First-principles data

Crystal, Space group, System, Theory, Remark, Result
Si (silicon), -, "substitutional Sn complexed with substitutional In, charge 0, spin 1/2, about C3v symmetry, nucleus: Si with 4 Si at 2.34 to 2.36 Å, 6.14 Å from the atom with the most spin, mean of 3 alike", PBEsol on HSE06 geometries, -, atomic spin population (Voronoi partitioning) 0.025 electrons
beta-silicon nitride, -, "N-site vacancy complexed with an O substitutional on N, charge -1, spin 1/2, on the N site with 3 Si at a mean 1.73 Å and the N site with 3 Si at a mean 1.74 Å, about Cs symmetry, nucleus: Si with 2 N at 1.90 to 1.91 Å and 2 Si at 2.33 Å, with the most spin", HSE06, -, atomic spin population (Voronoi partitioning) 0.605 electrons; Ns↑ − Ns↓ in the atom's PAW sphere 0.031 electrons; net p-electron spin within the atom's projector augmented-wave sphere 0.208 electrons; d-orbital spin population in the atom's PAW sphere 0.006 electrons
4H-silicon carbide, -, "Ni substitutional on Si, 4H polytype, charge -1, spin 3/2, on the hexagonal site of Si, about C3v symmetry, nucleus: C with 4 Si at 1.87 to 1.90 Å, 4.76 Å from the atom with the most spin, mean of 6 alike", r²SCAN on HSE06 geometries, -, atomic spin population (Voronoi partitioning) 0.023 electrons
monoclinic hafnia, -, "Co substitutional on Hf, charge -2, spin 3/2, about C1 symmetry, nucleus: Hf with 7 O at 1.97 to 2.29 Å, 3.84 Å from the atom with the most spin", PBEsol on HSE06 geometries, -, atomic spin population (Voronoi partitioning) 0.007 electrons
alpha-quartz silica, P3221, "As substitutional on Si, charge 0, spin 1/2, about C2 symmetry, nucleus: Si with 4 O at 1.61 to 1.62 Å, 4.73 Å from the atom with the most spin, mean of 2 alike", HSE06, this charge is never the stable one, atomic spin population (Voronoi partitioning) 0.000 electrons
zinc-blende SiGe, F-43m, "interstitial C, an ordered alloy, charge -1, spin 1/2, about Cs symmetry, nucleus: C with 2 Si at 1.78 Å and 1 Ge at 1.88 Å, part of the defect, 1.88 Å from the atom with the most spin", PBEsol on HSE06 geometries, -, atomic spin population (Voronoi partitioning) 0.014 electrons